{"formula": "Ti6In6P2N", "sg": "C2/m", "xc": "DFT (r2SCAN)", "energy of formation [eV/atom]": -0.72}
{"formula": "C₁₄H₁₄N₄O₄", "sg": "P1̄, No. 2", "xc": "DFT (LDA)", "remark": "doubtful: it includes the strain energy of another functional's geometry", "energy of formation [eV/atom]": -0.31}
{"formula": "LaYP₂", "sg": "R3̄m, No. 166", "xc": "hybrid DFT (HSE06)", "remark": "doubtful: it includes the strain energy of another functional's geometry", "energy of formation [eV/atom]": -1.81}
{"formula": "Fe₂GaC", "sg": "P6₃/mmc, No. 194", "xc": "SCAN", "remark": "not the ground state; doubtful: it includes the strain energy of another functional's geometry", "energy of formation [eV/atom]": 0.07}